We ran harmonic transition-state theory on rev-vdW-DF2 on the reaction Ru(C6H6)(chd)* → Ru(chd)* + C6H6* on Ru(10-11) (chd: 1,3-cyclohexadiene) (remark: this method missed its lab check on barriers; the path may rise further; only an estimate, as no saddle converged; further bonds break past the saddle) and found that its log10 k_fwd (s⁻¹) at 200 °C is 8.0, its log10 k_fwd (s⁻¹) at 300 °C is 8.8, its log10 k_fwd (s⁻¹) at 400 °C is 9.4 and its log10 of the reactive sticking coefficient at 300 °C is 0.0. We ran harmonic transition-state theory on r2SCAN+rVV10//rev-vdW-DF2 on the reaction Al(Cp)* → Al* + (Cp)* on Al/Ru-terminated RuAl(110) (remark: the same calculation in rev-vdW-DF2 missed its lab check on barriers; an adsorbate's ring lies on the surface, and has nearly left its metal; the slab's lower magnetic state isn't used) and found that its log10 k_fwd (s⁻¹) at 200 °C is 10.4, its log10 k_fwd (s⁻¹) at 300 °C is 11.0 and its log10 k_fwd (s⁻¹) at 400 °C is 11.5. We ran harmonic transition-state theory on rev-vdW-DF2 on the reaction HI* → H* + I* on Ir(111) precovered with 1.9 (MeCp) per nm² (1.61 nm² cell) (remark: this method missed its lab check on clean surfaces' barriers; the saddle is mainly another motion than the bond's breaking) and found that its log10 k_fwd (s⁻¹) at 200 °C is 10.6, its log10 k_fwd (s⁻¹) at 300 °C is 11.0, its log10 k_fwd (s⁻¹) at 400 °C is 11.3 and its log10 of the site-normalized backward rate constant in s⁻¹ at unit coverages, 300 °C is -3.4. We ran harmonic transition-state theory on RPBE//rev-vdW-DF2 on the reaction CCCC(CF)O* → CCCC(C)O* + F* on Al/Cu-terminated η2-CuAl(001) (axes b < c < a) (remark: the surface itself rearranges) and found that its log10 k_fwd (s⁻¹) at 200 °C is 9.1, its log10 k_fwd (s⁻¹) at 300 °C is 9.9, its log10 k_fwd (s⁻¹) at 400 °C is 10.4 and its log10 of the site-normalized backward rate constant in s⁻¹ at unit coverages, 300 °C is -8.7. When BHF₂(ads) → BF₂(ads) + H(ads) on the Rh(100) surface is calculated with harmonic transition-state theory on r2SCAN+rVV10//rev-vdW-DF2 (remark: the same calculation in rev-vdW-DF2 missed its lab check on barriers; no saddle was found on the path), the log10 k_fwd (s⁻¹) at 200 °C is 13.0, the log10 k_fwd (s⁻¹) at 300 °C is 13.1, the log10 k_fwd (s⁻¹) at 400 °C is 13.1, the log10 of the site-normalized backward rate constant in s⁻¹ at unit coverages, 300 °C is 1.3 and the log10 of the reactive sticking coefficient at 300 °C is -0.4. We ran harmonic transition-state theory on rev-vdW-DF2 on the reaction MoH2Cp2* → MoH2(cyclo[CCHCHCHCH])(Cp)* + H* on Mo(111) (remark: this method missed its lab check on barriers; an adsorbate's ring lies on the surface, and has nearly left its metal; it probably has a faster way to split; only an estimate, as no saddle converged; further bonds break past the saddle) and found that its log10 k_fwd (s⁻¹) at 200 °C is 1.2, its log10 k_fwd (s⁻¹) at 300 °C is 3.4, its log10 k_fwd (s⁻¹) at 400 °C is 4.9 and its log10 of the site-normalized backward rate constant in s⁻¹ at unit coverages, 300 °C is -0.1. When the reaction H2* → 2 H* on Si-terminated PtSi(011) (axes b < a < c) precovered with 5.1 H per nm² (surface cell area 1.58 nm²) is calculated with harmonic transition-state theory on rev-vdW-DF2 (remark: this method missed its lab check on clean surfaces' barriers), the log10 k_fwd (s⁻¹) at 200 °C is 3.0, the log10 k_fwd (s⁻¹) at 300 °C is 4.2, the log10 k_fwd (s⁻¹) at 400 °C is 5.0, the log10 of the site-normalized backward rate constant in s⁻¹ at unit coverages, 300 °C is 8.6 and the base-10 logarithm of the reaction probability per incident gas molecule at 300 °C, if not blocked by the layer is -7.6. We ran harmonic transition-state theory on RPBE//rev-vdW-DF2 on BOC(CH₃)(CHC(CH₃)(O))_ad → acac_ad + B_ad on platinum (111) (acac: acetylacetonate) and found that its log10 k_fwd (s⁻¹) at 200 °C is -2.0, its log10 k_fwd (s⁻¹) at 300 °C is 0.7, its log10 k_fwd (s⁻¹) at 400 °C is 2.6 and its log10 of the site-normalized backward rate constant in s⁻¹ at unit coverages, 300 °C is 13.1. When surface reaction CH₂OH* → CH₂* + OH* over Al-terminated D0_23-ZrAl₃(110) is calculated with harmonic transition-state theory on r2SCAN+rVV10//rev-vdW-DF2 (remark: the same calculation in rev-vdW-DF2 missed its lab check on barriers), the log10 k_fwd (s⁻¹) at 200 °C is 5.3, the log10 k_fwd (s⁻¹) at 300 °C is 6.8, the log10 k_fwd (s⁻¹) at 400 °C is 7.8 and the log10 of the site-normalized backward rate constant in s⁻¹ at unit coverages, 300 °C is -10.8. We ran harmonic transition-state theory on RPBE//rev-vdW-DF2 on the reaction Hf(CH3O)(CH3)* → Hf(CH3O)* + CH3* on Hf/N-terminated HfN(100) and found that its log10 k_fwd (s⁻¹) at 200 °C is -3.0, its log10 k_fwd (s⁻¹) at 300 °C is -0.2, its log10 k_fwd (s⁻¹) at 400 °C is 1.8 and its log10 of the site-normalized backward rate constant in s⁻¹ at unit coverages, 300 °C is 5.8. We ran harmonic transition-state theory on optB88-vdW//rev-vdW-DF2 on the reaction Al(CH3CH(CH2)CH3)(iPr-amd)* → Al(iPr-amd)* + CH3CH(CH2)CH3* on Al/Cu-terminated θ-CuAl2(101) (iPr-amd: N,N'-diisopropylacetamidinate) (remark: the same calculation in rev-vdW-DF2 missed its lab check on barriers) and found that its log10 k_fwd (s⁻¹) at 200 °C is 5.9, its log10 k_fwd (s⁻¹) at 300 °C is 7.3, its log10 k_fwd (s⁻¹) at 400 °C is 8.3 and its log10 of the site-normalized backward rate constant in s⁻¹ at unit coverages, 300 °C is 9.6. We ran harmonic transition-state theory on rev-vdW-DF2 on Al(CH₃)₃_ad → Al(CH₃)₂_ad + CH₃_ad on Ta-precovered Al₃Ta(110) (Al-term., 17.9 Ta_ad/nm²) (surface cell area 1.4 nm²) (remark: this method missed its lab check on clean surfaces' barriers; an adsorbed state may be short-lived; it may split as it lands; no saddle, as the path falls straight to the products) and found that its log10 k_fwd (s⁻¹) at 200 °C is 10.7, its log10 k_fwd (s⁻¹) at 300 °C is 11.1 and its log10 k_fwd (s⁻¹) at 400 °C is 11.4. When the reaction CH2NH2* → CH2* + NH2* on Al-terminated Ni2Al3(10-11) is calculated with harmonic transition-state theory on optB88-vdW//rev-vdW-DF2 (remark: the same calculation in rev-vdW-DF2 missed its lab check on barriers), the log10 k_fwd (s⁻¹) at 200 °C is 1.7, the log10 k_fwd (s⁻¹) at 300 °C is 3.9, the log10 k_fwd (s⁻¹) at 400 °C is 5.5 and the log10 of the site-normalized backward rate constant in s⁻¹ at unit coverages, 300 °C is -7.3. When the reaction Co(iPr-amd)2* → Co(CH3CH(CH3)NC(CH2)NCH(CH3)CH3)(iPr-amd)* + H* on Co/Si-terminated CoSi2(110) (iPr-amd: N,N'-diisopropylacetamidinate) is calculated with harmonic transition-state theory on rev-vdW-DF2 (remark: this method missed its lab check on barriers; the barrier may be far too high, as the path may not begin at the reactant's lowest pose), the log10 k_fwd (s⁻¹) at 200 °C is 7.1, the log10 k_fwd (s⁻¹) at 300 °C is 8.0, the log10 k_fwd (s⁻¹) at 400 °C is 8.5, the log10 of the site-normalized backward rate constant in s⁻¹ at unit coverages, 300 °C is 5.2 and the log10 of the reactive sticking coefficient at 300 °C is 0.0. When the reaction NiCp(NO)* → Ni(cyclo[CCHCHCHCH])(NO)* + H* on Ni/Si-terminated NiSi(111) precovered with 2.6 H per nm² (surface cell area 1.16 nm²) is calculated with harmonic transition-state theory on r2SCAN+rVV10//rev-vdW-DF2 (remark: the same calculation in rev-vdW-DF2 missed its lab check on clean surfaces' barriers; the layer rearranges into a higher form than its reference, and a lower one may exist; may be too fast, as any rise to the separated fragments isn't counted), the log10 k_fwd (s⁻¹) at 200 °C is -3.0, the log10 k_fwd (s⁻¹) at 300 °C is -0.1, the log10 k_fwd (s⁻¹) at 400 °C is 1.9 and the base-10 logarithm of the reaction probability per incident gas molecule at 300 °C, if not blocked by the layer is 0.0. When the splitting of surface-bound MoOCl₄ into adsorbed MoCl₄ and one oxygen adatom on the silicon-terminated (112) face of tetragonal MoSi₂ precovered with 5.6 iodine atoms per square nanometer (surface cell area 1.24 nm²) is calculated with harmonic transition-state theory on rev-vdW-DF2 (remark: this method missed its lab check on clean surfaces' barriers; the surface itself rearranges; the layer rearranges into a higher form than its reference, and a lower one may exist; the barrier may be too high, as the path starts above the reactants' lowest state; the search may have missed a lower arrangement of the layer; may be too fast, as any rise to the separated fragments isn't counted), the log10 k_fwd (s⁻¹) at 200 °C is -4.8, the log10 k_fwd (s⁻¹) at 300 °C is -1.9 and the log10 k_fwd (s⁻¹) at 400 °C is 0.2. When the reaction CoCp(CO)2* → Co(cyclo[CCHCHCHCH])(CO)2* + H* on Co/Si-terminated CoSi(100) precovered with 20.5 Co per nm² (1.56 nm² cell) is calculated with harmonic transition-state theory on RPBE//rev-vdW-DF2 (remark: may include the slab's own magnetism; a pose with a barely broken bond is lower; an adsorbate's ring lies on the surface, and has nearly left its metal; an adsorbed state may be short-lived; it may split as it lands; may be too fast, as any rise to the separated fragments isn't counted), the log10 k_fwd (s⁻¹) at 200 °C is 3.4, the log10 k_fwd (s⁻¹) at 300 °C is 4.9 and the log10 k_fwd (s⁻¹) at 400 °C is 6.0.